DFT results

EuSrSeTe [R3m], -4.5% uniaxial strain along [0001], other dimensions held
functional: PBE
remark: doubtful
density of states within about 0.2 eV of the Fermi level: 0.491 states/eV per atom
spin polarisation near the Fermi level: 84.06 %

Co2PtCu4 [R3m], -2.4% biaxial strain in the (0001) plane
functional: PBEsol
density of states within about 0.2 eV of the Fermi level: 0.750 states/eV per atom
spin polarisation near the Fermi level: -56.02 %
largest spin moment on one atom: 1.702 μB
energy relative to the unstrained cell: 19.18 meV/atom
mean in-plane stress, positive in tension: -11.14 GPa

NaCl-type hafnium(IV) carbide, under 15 GPa pressure
functional: PBE
density of states within about 0.2 eV of the Fermi level: 0.132 states/eV per atom

orthorhombic Ga₄As₃Bi [Pmm2, orthorhombic], under biaxial strain of -1.5% in the (001) plane
functional: RPBE
density of states within about 0.2 eV of the Fermi level: 0.014 states/eV per atom

D022 titanium trialuminide, uniaxial strain ε = -0.8% along [110]
functional: r2SCAN
density of states within about 0.2 eV of the Fermi level: 0.400 states/eV per atom
mean Fermi velocity: 5.040 10⁵ m/s
energy relative to the unstrained cell: 0.954 meV/atom
uniaxial stress, positive in tension: -2.340 GPa

Mo2BC [I-4m2], +2% biaxial strain in the (001) plane
functional: optB86b-vdW
density of states within about 0.2 eV of the Fermi level: 0.479 states/eV per atom

rhombohedral Ti₄C₃N [R3̄m, rhombohedral]
functional: LAK
density of states within about 0.2 eV of the Fermi level: 0.189 states/eV per atom

tetragonal PtCoCuAl [P4mm, tetragonal]
functional: r2SCAN
density of states within about 0.2 eV of the Fermi level: 0.620 states/eV per atom
mean Fermi velocity: 3.558 10⁵ m/s
spin polarisation near the Fermi level: -39.12 %
largest spin moment on one atom: 1.399 μB

monoclinic Ta₃NbC₄ [C2/m, monoclinic], uniaxial ε_[010] = +1.6%, ε⊥ = 0
functional: r2SCAN
density of states within about 0.2 eV of the Fermi level: 0.332 states/eV per atom
energy relative to the unstrained cell: 5.283 meV/atom
uniaxial stress, positive in tension: 9.478 GPa

trigonal WMoC [P3m1, trigonal]
functional: PBEsol
density of states within about 0.2 eV of the Fermi level: 0.463 states/eV per atom
mean Fermi velocity: 6.595 10⁵ m/s

orthorhombic ZrHf₃Si₄ [Pmm2, orthorhombic]
functional: PW91
density of states within about 0.2 eV of the Fermi level: 0.445 states/eV per atom

RuCoNiSi6 [P3m1], at 1.5 GPa
functional: PBE
density of states within about 0.2 eV of the Fermi level: 0.363 states/eV per atom